{"compound": "W (110), bare", "system": "MoCl5 adsorbed on a full inhibitor layer of C6H6 (bound by C6H6 → C6H5* + ½ H2; 2.7 per nm²), less one molecule per cell,, lateral cell area: 1.48 nm²", "method": "r²SCAN+rVV10", "remark": "not checked against measurements", "molecular adsorption energy, E(surface + molecule) − E(surface) − E(molecule) [eV]": -5.95}
{"compound": "Si2N2O", "space_group": "Cmc21", "system": "Va_{Si}-O_{N} complex, charge -2, spin 1/2, about C1 symmetry, nucleus: Si with 2 O at 1.65 to 1.67 Å and 2 N at 1.66 to 1.75 Å, part of the defect, 1.66 Å from the atom with the most spin", "method": "hybrid DFT (HSE06)", "remark": "the isotropic part lacks core polarization", "smallest-magnitude principal value of the ²⁹Si hyperfine tensor [MHz]": 16.9, "intermediate-magnitude principal value of the ²⁹Si hyperfine tensor [MHz]": 24.1, "largest-magnitude principal component of A(²⁹Si) [MHz]": 24.9}
{"compound": "interstitial H near the interface of amorphous Al2O3 on amorphous InGa3Zn2O8", "system": "0.6 Å into the amorphous InGa3Zn2O8 from interface 1, bonded to 1 O at charge +1, bonded to 1 Zn at charge -1, Fermi level at the VBM of amorphous InGa3Zn2O8, against H2 molecules", "method": "hybrid DFT (HSE06)", "remark": "one site in one model; not checked against measurements", "formation energy of the defect with charge q = 0 [eV]": 2.32, "formation energy of the defect with charge q = -1 [eV]": 3.94}
{"compound": "atomic C adsorbed on Co/Si-terminated CoSi(100) precovered with 12.8 Si per nm²", "system": "1.17 nm² cell", "method": "rev-vdW-DF2", "remark": "the surface itself rearranges", "q_Bader(ads) [e]": -2.32, "ΔΦ_ads [eV]": 0.05, "highest harmonic vibrational frequency of the adsorbate [1/cm]": 683}
{"compound": "strontium platinum antimonide SrPtSb", "space_group": "P-6m2", "system": "r2SCAN-relaxed structure", "method": "DFT (PBEsol)", "remark": "without dispersion, so weakly bound layers or chains may lie too far apart", "ballistic conductance per unit area across the (0001) plane [×10¹⁵ S/m²]": 0.268, "ballistic conductance per unit area across the (10-10) plane [×10¹⁵ S/m²]": 0.495, "ballistic conductance per unit area across the (11-20) plane [×10¹⁵ S/m²]": 0.516, "ballistic conductance per unit area across the (10-11) plane [×10¹⁵ S/m²]": 0.449}
{"compound": "Si32P4O74 model of phosphosilicate glass with one phosphorus atom per eight silicon atoms", "system": "one He atom, lowest-energy interstitial site of one cell, centre 3.04 Å from the nearest pristine host atom, shortest contact with the host He···O 3.05 Å, static configuration", "method": "r²SCAN+rVV10", "remark": "the glass is a bond-switching model", "Bader charge on He [e]": -0.01, "greatest distance moved by any atom of the glass [Å]": 0.01, "strain energy E_strain of the host glass [eV]": 0.00}
{"compound": "the gas-phase ion-pair formation e⁻ + Mo(allyl)(CO) → Mo(CO)⁺ + allyl⁻ + e⁻", "method": "CCSD(T)//ωB97X-D3(BJ)", "remark": "not checked against measurements; some of this molecule's thresholds have a large triples correction; a ground state's spin is unsure", "Eth (thermochemical, 0 K) [eV]": 8.94}
{"compound": "F-43m SiGe host with antimony incorporated at 1.56% of the germanium lattice positions (3.7×10²⁰ cm⁻³)", "system": "long-range-ordered alloy, regularly spaced neutral dopants, constrained to the pristine r2SCAN cell, no SO coupling", "method": "DFT (r2SCAN)", "remark": "not checked against measurements", "scattering potential of the dopant for conduction electrons (product of cell volume and r.m.s. matrix element, wave vector change 0.57 Å⁻¹, 0.04 eV from the band edge) [eV Å³]": 7}
{"compound": "gaseous GeF(NH2)", "system": "name: amidofluorogermanium", "method": "ωB97X-D3(BJ)", "Ge–F distance [Å]": 1.772, "Ge–N distance [Å]": 1.809, "∠F–Ge–N [degrees]": 95}
{"compound": "charge-compensated La/Gd co-doped polar orthorhombic HfO2 (Pca2_1) with La on 3.12% and Gd on 3.12% of cation sites and vacancies on 1.56% of O sites", "system": "σ = 0, single SQS configuration, Hf30LaGdO63", "method": "hybrid DFT (HSE06)", "remark": "not checked against measurements", "cell length a [Å]": 5.268, "lattice constant b [Å]": 5.055, "lattice constant c [Å]": 5.099}
{"compound": "quartz (SiO2)", "space_group": "P3221", "system": "Cu_{i}-N_{O} complex, charge +2, spin 1, about C1 symmetry, nucleus: Cu with 1 N at 1.85 Å and 2 O at 1.91 to 2.21 Å, part of the defect, 1.85 Å from the atom with the most spin", "method": "hybrid DFT (HSE06)", "remark": "transition-metal guests' couplings missed their lab check; much of the isotropic part may be the PAW potential's error; the orbital term is left out, and may be large", "⁶³Cu principal hyperfine coupling constant (smallest in magnitude) [MHz]": 31.7, "intermediate-magnitude principal value of the ⁶³Cu hyperfine tensor [MHz]": 179, "⁶³Cu principal hyperfine coupling constant (largest in magnitude) [MHz]": 525, "⁶³Cu Fermi contact term due to core polarisation [MHz]": -105}
{"compound": "grain-boundary self-diffusion of Al along the Σ5 (210)[001] STGB in fcc Al", "method": "DFT (PBEsol)", "remark": "the same calculation in r2SCAN missed its lab check", "vacancy formation energy Ev^f (Al) [eV]": 0.43, "formation energy of the Al self-interstitial atom (SIA) [eV]": 0.22}
{"compound": "the reaction Al(CH3)* → Al* + CH3* on Al/Co-terminated CoAl(110)", "method": "harmonic transition-state theory on rev-vdW-DF2", "remark": "this method missed its lab check on barriers", "log10(k1/s⁻¹), forward step, T = 200 °C": -1.5, "log10(k1/s⁻¹), forward step, T = 300 °C": 0.8, "log10(k1/s⁻¹), forward step, T = 400 °C": 2.4, "log10 of the site-normalized backward rate constant in s⁻¹ at unit coverages, 300 °C": 6.6}
{"compound": "electron-impact dissociative attachment of ScCl2(NCO) gas forming ScCl(NCO) and Cl⁻", "method": "r²SCAN-D4//ωB97X-D3(BJ)", "remark": "not checked against measurements", "Eth (thermochemical, 0 K) [eV]": 1.78}
{"compound": "Al substituting for Ru at the coincidence interface of RuAl(110) with Ti-terminated TiN(111)", "system": "most stable site, one antisite atom per 1.64 nm², matched at 13:21 surface cells, rotated by 11.3°, TiN strained by 1.7% and -1.2%", "method": "DFT (r2SCAN)", "remark": "an idealized interface, with no sites tried inside the TiN", "distance from the Al antisite atom to the nearest Ru atom [Å]": 2.66, "nearest-neighbor Al-Al separation around the Al antisite [Å]": 2.67, "distance from the Al antisite atom to the nearest Ti atom [Å]": 2.81, "QTAIM charge of the Al antisite atom [e]": 0.58, "m_Hirshfeld(Al antisite) [μB]": 0.00, "Voronoi volume at the Al antisite site [Å³]": 15.2}
{"compound": "pseudomorphic Mg on Nb(100)", "method": "RPBE", "remark": "the same calculation in r2SCAN+rVV10 missed its lab check on wetting", "formation energy per atom of monolayer 1 relative to the unstrained bulk metal (negative = wetting) [eV]": -0.64, "differential formation energy per atom of monolayer 2 (reference: unstrained bulk metal) [eV]": 0.04, "differential formation energy per atom of monolayer 3 (reference: unstrained bulk metal) [eV]": 0.00, "change in surface free energy from the first ML at 0 K, with the metal chemical potential set to the bulk metal [J m⁻²]": -0.93, "Eb(1 ML) = (E_slab + N E_atom − EML/slab)/N [eV]": 1.97, "E_buried − E_overlayer per film atom, for the first monolayer under the top substrate layer [eV]": 2.08}
{"compound": "Ta_4 cluster on monolayer WS2", "system": "lowest-energy geometry found, no chemical reaction with the support", "method": "DFT (PBEsol)", "remark": "the same calculation in r2SCAN+rVV10 missed its lab check; rests on an intact structure that is metastable against reacting with the surface", "energy gain per atom on clustering of isolated adatoms (positive if clustering is favourable) [eV]": 3.06, "energy required to detach a single atom from the cluster onto the bare surface as an isolated adatom [eV]": 4.23, "ΔE per atom relative to bulk metal [eV]": 3.09, "per-atom atomisation energy of the adsorbed cluster into gas-phase atoms, leaving the clean slab [eV]": 5.84}
{"compound": "gaseous MoCl3(NMe2)⁻", "system": "quartet, anion of: trichloro(dimethylamido)molybdenum", "method": "r²SCAN-D4//ωB97X-D3(BJ)", "E_elec(S = 1/2) − E_elec(S = 3/2) [eV]": 0.62}
{"compound": "a-In-Ga-O (cation ratio In:Ga = 1:1)", "system": "Ga atom (bonded to 4 O; 3.77 Å from the defect) at an O vacancy (charge +2; the missing O was bonded to 3 In; nearest metals In at 1.9 Å, In at 2.3 Å, In at 2.4 Å, In at 3.1 Å and Ga at 3.2 Å)", "method": "HSE06 on r²SCAN geometries", "remark": "such values missed their lab check; a learned potential made the glass; the sign means little, as η is near 1", "⁷¹Ga quadrupolar coupling constant C_Q [MHz]": 9.0}
{"compound": "neutral aqueous hydrolysis of B(OH)2–NHSiH3 (a cluster mimicking SiBN) at the B–N bond", "system": "+3 explicit H2O, pure H2O, associative", "method": "LC-ωPBE-D3(BJ)/SMD//B3LYP-D4", "remark": "this method missed its lab check", "largest free energy barrier at 25 °C measured from the reactants or any preceding minimum [kJ mol⁻¹]": 76.7, "log10 of the Eyring rate constant per bond (s⁻¹) in pure water at 25 °C": -0.6}
{"compound": "asymmetric CSL boundary of fcc Ir with an C interstitial, Σ75, 52.2°, (3 -4 0)/(2 -11 10)", "system": "number 51 of 160 candidate sites, most stable first, ranked by a machine-learned force field, solute areal density 0.9 nm⁻²", "method": "PBEsol + Landauer transport", "remark": "the same calculation in r2SCAN missed its lab check on pure metals' clean boundaries", "solute contribution to the specific grain boundary resistance [fΩ m²]": 0.003, "RA product [fΩ m²]": 0.576, "mean electron reflection probability for incidence from the (3 -4 0) grain [%]": 54.4, "mean electron reflection probability for incidence from the (2 -11 10) grain [%]": 53.7, "areal Landauer conductance [×10¹⁵ S/m²]": 0.9389}
{"compound": "TS3 (aqueous Si–O cleavage by HF2⁻, SiF3-OSi(OH)2F cluster model of SiO2)", "system": "3 further explicit waters, etchant at 1 mol/L, associative path; at this point: H transfer", "method": "B3LYP-D4/C-PCM", "Si–O(leaving group) distance [Å]": 1.884, "imaginary-mode frequency νi (magnitude) [1/cm]": 463}
{"compound": "gas-phase reaction BH3(NH2Me) → BH3 + MeNH2", "method": "ωB97M-V//PBE0-D3(BJ)", "remark": "this method missed its lab check", "bond dissociation enthalpy (BDE) at 298 K [kJ mol⁻¹]": 140.3, "Gibbs free energy of reaction at 298 K and 1 bar [kJ mol⁻¹]": 96, "Gibbs free energy of reaction at 500 K and 1 bar [kJ mol⁻¹]": 65, "Gibbs free energy of reaction at 700 K and 1 bar [kJ mol⁻¹]": 35}
{"compound": "amorphous In-Ga-Zn-O (In:Ga:Zn = 1:2:1)", "system": "Ga atom (bonded to 4 O; 2.79 Å from the defect) at interstitial H (charge -1; as H on metal; nearest metals Ga at 1.6 Å, Ga at 2.4 Å, Ga at 2.7 Å, Ga at 2.8 Å and Zn at 3.4 Å)", "method": "DFT (r2SCAN)", "remark": "not checked against measurements; a learned potential made the glass; usually not the lowest form at this charge; without the cell's charged background, about 0.2 eV higher per unit of positive charge; with the core hole its sign may differ", "initial-state Ga 1s core-level shift (CLS) from the mean Ga binding energy in the defect-free film [eV]": -0.04, "initial-state ΔBE(Ga 1s) vs. the same atom without the defect [eV]": -0.04}
{"compound": "Si36N22C28H54 model of a-SiCN:H at 39 at% H", "system": "reaction Si-H + HF → Si-F + H2 of one molecule with one Si-H bond, at one 1.49 Å bond picked as typical, with the attacked Si bonded to 1 H and 3 C, and the leaving H to 1 Si, in the product", "method": "r²SCAN+rVV10", "remark": "the glass is a bond-switching model", "attacked-Si Bader charge [e]": 2.92, "Bader charge of the molecule-derived F [e]": -0.87}
{"compound": "a-HfO2 on a-SiO2", "system": "Si atom (bonded to 3 O at 1.62 to 1.64 Å and 1 Si at 2.27 Å; 3.6 Å from the defect's centre; 1.4 Å into the amorphous SiO2 from the interface) at an O vacancy with added F (charge -1; 1.6 Å into the amorphous HfO2 from the interface) in a stack", "method": "HSE06 ΔSCF", "remark": "atoms' shifts narrowly missed their lab check; one small model of the interface; includes a wider rearrangement of the stack; atoms move off their sites; the frozen core made Si's shifts 12% too large in test molecules", "Si 2p CLS vs. mean BE inside defect-free a-SiO2 [eV]": -1.54}
{"compound": "diamond cubic Si", "space_group": "Fd-3m", "system": "Ag on Si's site next to interstitial H, charge +1, spin 1/2, about C1 symmetry, nucleus: Si with 4 Si at 2.35 to 2.36 Å, 3.74 Å from the atom with the most spin", "method": "r²SCAN on HSE06 geometries", "spin-up minus spin-down electron count in the atom's Voronoi cell [electrons]": 0.031}
{"compound": "gas-phase reaction SbH2Br → SbH2 + Br", "method": "ωB97M(2)//PBE0-D3(BJ)", "bond dissociation enthalpy (BDE) at 298 K [kJ mol⁻¹]": 265.1}
{"compound": "the gas-phase ion-pair formation e⁻ + ClO2F → ClO2⁺ + F⁻ + e⁻", "method": "PBE0-D3(BJ)//ωB97X-D3(BJ)", "remark": "not checked against measurements", "Eth (thermochemical, 0 K) [eV]": 9.52}
{"compound": "bare RuAl(110)", "system": "surface Ru atom (bonded to H, 6 Al and 4 Ru, and to Al of the adsorbate; 0.1 Å above the adsorbate-free surface's top heavy atom) beside reacted AlHMe2 (split into C2H6Al (on Ru) and H (on Ru)), coverage 1.00 per nm²", "method": "r²SCAN ΔSCF on r²SCAN+rVV10 geometries", "remark": "its lab check passed, but had no case like this; other products may be lower", "Ru 3d5/2 binding energy shift relative to the substrate peak [eV]": 0.09, "Ru 3d5/2 initial-state shift vs. the substrate line [eV]": 0.06, "relaxation contribution to the Ru 3d5/2 chemical shift with respect to the substrate peak [eV]": 0.03}
{"compound": "nickel silicide NiSi2", "space_group": "Fm-3m", "system": "free-standing [110] nanowire (d = 1.66 nm), longitudinal transport at 300 K, one 63-atom Ni21Si42 unit per period", "method": "DFT (r2SCAN)", "remark": "not checked against measurements", "ballistic-limit conductance (chemical potential shift Δμ = -0.2 eV) [G₀]": 15.4, "ballistic-limit conductance (chemical potential shift Δμ = -0.1 eV) [G₀]": 14.7, "ballistic-limit conductance (chemical potential shift Δμ = +0.1 eV) [G₀]": 14.5, "ballistic-limit conductance (chemical potential shift Δμ = +0.2 eV) [G₀]": 15.2}
{"compound": "nitrided 4H-SiC/SiO2 stack with (0001) and (000-1) interfaces", "system": "O vacancy (charge +2; 2.0 Å into the amorphous SiO2 from the interface at the Si face (0001) of 4H-SiC; nearest its centre are O at 1.6 Å, Si at 1.9 Å and C at 2.2 Å) in a stack", "method": "PBEsol on HSE06 geometries", "remark": "atoms' shifts narrowly missed their lab check; one small model of the interface; atoms move off their sites", "defect-induced N 1s core-level binding-energy shift without final-state effects, for an individual atom 2.9 Å from the defect centre [eV]": 0.99, "defect-induced O 1s core-level binding-energy shift without final-state effects, for an individual atom 3.0 Å from the defect centre [eV]": 1.12, "defect-induced Si 2p core-level binding-energy shift without final-state effects, for an individual atom 3.0 Å from the defect centre [eV]": 1.16, "defect-induced N 1s core-level binding-energy shift without final-state effects, for an individual atom 3.2 Å from the defect centre [eV]": 0.04, "defect-induced O 1s core-level binding-energy shift without final-state effects, for an individual atom 3.3 Å from the defect centre [eV]": 0.49, "defect-induced O 1s core-level binding-energy shift without final-state effects, for an individual atom 3.4 Å from the defect centre [eV]": 1.28}